Simulation summary

According to r2SCAN+rVV10, the reaction O-Zr(NEtMe)3* → O-ZrH(NEtMe)2* + MeN=CHMe (β-hydride elimination; following O-H* + Zr(NEtMe)4 → O-Zr(NEtMe)3* + HNEtMe; the grafted Zr is bonded to one O and one OH of the surface) on (101) surface of α-cristobalite SiO₂ with 4.9 Q³ silanols per nm² (periodic cell with a 1.63 nm² cross section) (remark: charges from the smooth valence density) has a Bader charge of the reacting Zr atom at the transition state of 2.44 e, a Bader charge of the reacting C atom at the transition state of 0.61 e, a Bader charge of the reacting N atom at the transition state of -1.35 e and a Bader charge of the reacting H atom at the transition state of -0.45 e.